First-principles data

Formula	Space group	Case	Method	Remark	Result
V$_{0.25}$Cr$_{0.75}$B$_2$	P6/mmm, No. 191	chemically disordered alloy	DFT (r2SCAN)	-	mixing energy 7.2 meV atom⁻¹; interaction parameter Ω 0.115 eV per shared site; crystallographic density D$_x$ 5.18 g cm⁻³; volume expansion relative to Vegard's rule 0.4 %
Zn$_4$Mg$_4$La$_3$	Immm, No. 71	(001) slab, 2 Mg termination above Zn	DFT (r2SCAN)	-	WF 3.18 eV
Al$_5$Co$_6$Mn	Cmmm, No. 65	(001) slab, MnAl$_2$ termination above 3 Co and, on the other side, 3 Co termination above 3 Al	DFT (r2SCAN)	-	average surface energy of the two slab faces 2.47 J/m^2; azimuthally averaged mean surface stress (tensile > 0) 3.0 N/m
Zn$_2$SrF$_6$	C2/m, No. 12	(110) slab, F termination above F and Zn	DFT (r2SCAN)	-	perpendicular relaxation of the outermost fluorine atoms away from the slab's central plane -0.08 angstrom
β-silicon nitride	-	carbon-phosphorus pair (CN–PSi)	hybrid DFT (HSE06)	-	total magnetic moment in charge state +2 0 Bohr magnetons; total magnetic moment in charge state +1 1 Bohr magnetons; total magnetic moment in charge state 0 0 Bohr magnetons; total magnetic moment in charge state -2 0 Bohr magnetons
Gd$_{0.5}$Er$_{0.5}$VO$_4$	I4$_1$/amd, No. 141	chemically disordered alloy	DFT (r2SCAN)	-	average first-neighbour Gd–O interatomic distance 2.39 angstrom; average first-neighbour Er–O interatomic distance 2.35 angstrom
BaP$_8$	P$\bar{1}$, No. 2	phosphorus vacancy defect (VP), 2i position, fractional coordinates 0.1, 0.38, 0.67	r²SCAN with HSE06 band edges	further charges may be stable	photoluminescence linewidth at 300 K for recombination of a conduction-band electron with the defect in charge state 0 0.25 eV
Fe2C	Pnnm	(110) surface, ending in Fe over Fe and 2 C	DFT (r2SCAN)	-	WF 4.15 eV
zinc-blende gallium phosphide	-	diffusion of interstitial hafnium, net charge +4	hybrid DFT (HSE06)	-	E$_{mig}$ for diffusion in three dimensions 2.40 eV
UTm$_6$O$_{12}$	R$\bar{3}$, No. 148	thulium self-interstitial (Tm$_{i}$), at the chemical potential limit most favorable to the defect	r²SCAN with HSE06 band edges	further charges may be stable	E$_{form}$ (E$_F$ at midgap) 1.26 eV
cubic indium(III) oxide	-	oxygen self-interstitial (O$_{i}$)	hybrid DFT (HSE06)	-	double donor level (+2/+1) above E$_v$ 0.60 eV; double donor level (+2/+1) below E$_c$ 2.00 eV; donor level (+1/0) above E$_v$ 0.94 eV; donor level (+1/0) below E$_c$ 1.65 eV; transition level (0/-2) above E$_v$ 2.47 eV; transition level (0/-2) below E$_c$ 0.13 eV
Li2ZrF6	P-31m	(0001) surface, ending in half a plane of Li over 3 F, from the bulk band edges	DFT (r2SCAN)	-	electron affinity χ 0.86 eV